Crystal	Symmetry	Case	Theory	Remark	Result
monoclinic CaCl4Mn	P2/m	nanosheet, 2 layers	r2SCAN+rVV10	-	cleavage energy 0.18 J/m2
Al8Mo2Nb	-	thin (100)-oriented layer, about 14 Å thick (on the ordered crystal's own axes)	rev-vdW-DF2	-	density of states within about 0.2 eV of the Fermi level 0.418 states/eV per atom
monoclinic Cl3KNi	C2/m	-	M06-SX	-	magnetic moment 0.40 μB/atom
triclinic Fe2Rb4S5	P-1	neutral Fe vacancy (site 2 of 2), 44-atom cell	WC	not the ground state	density of states within about 0.4 eV of the Fermi level 0.408 states/eV per atom; spin polarisation near the Fermi level 35.96 %; net spin moment of the cell 22.34 μB; largest spin moment on one atom 3.022 μB